## moganite-type aluminum phosphate (#13)
r2SCAN results
bulk modulus B: 23 GPa
lab value: AlPO4 (berlinite, P3121): bulk modulus 29.3 GPa (single crystal, 298 K, adiabatic)

## MnCu₅ (#12)
r2SCAN results
bulk modulus B: 145 GPa

## K₃Co₂F₇ (#5)
r2SCAN+U results
bulk modulus B: 62 GPa

## InGeIrO₆ (#163)
r2SCAN results
bulk modulus B: 186 GPa

## Er₂Rh₃Ge (#166)
r2SCAN results
bulk modulus B: 154 GPa

## B1 silver bromide
r2SCAN results
bulk modulus B: 45 GPa
lab value: bulk modulus 40.5 GPa (rock salt, single crystal, 300 K, adiabatic, from single-crystal elastic constants, ultrasonic pulse)

## TiTaMn₂ (#225)
r2SCAN results
bulk modulus B: 203 GPa

## PdSnAs (#14)
r2SCAN results
bulk modulus B: 98 GPa

## Zn₂In₃Ga₄ (#12)
r2SCAN results
bulk modulus B: 51 GPa

## Ba2CuF7 (C2/c)
r2SCAN results
bulk modulus B: 50 GPa

## Ag₃Au₂Zn (#65)
r2SCAN results
bulk modulus B: 120 GPa

## ScTaGe (P4/nmm)
r2SCAN results
bulk modulus B: 127 GPa

## Zr₂NiAu (#38)
r2SCAN results
bulk modulus B: 146 GPa

## YNi₂Cu₃ (#191)
r2SCAN results
bulk modulus B: 141 GPa

## C₂₄H₁₄O₄ (#2)
r2SCAN+rVV10 results
bulk modulus B: 14 GPa

## La₂MnSb₄ (#115)
r2SCAN+rVV10 results
bulk modulus B: 60 GPa

## BaAg2CuF8 (I-4)
r2SCAN results
bulk modulus B: 62 GPa

## LaY₃N₄ (#13)
r2SCAN results
bulk modulus B: 157 GPa

## Sc2VO4(AsO4) (I-4m2)
r2SCAN results
bulk modulus B: 163 GPa

## C22H34Cu2I2O4S4 (C2/m)
r2SCAN+rVV10 results
bulk modulus B: 14 GPa

## Hf₂TiNi₂Pd₂As₄ (#6)
r2SCAN results
bulk modulus B: 144 GPa

## NbV₄W₃ (#47)
r2SCAN results
bulk modulus B: 234 GPa

## TaNbMoCr (#216)
r2SCAN results
bulk modulus B: 191 GPa

## TaNbO4 (Cmmm)
r2SCAN results
bulk modulus B: 261 GPa